Compound, Space group, Theory, Formation enthalpy [eV per atom]
Cd2MnZnS4, Cm, MACE-MPA-0 (machine-learned potential), -0.7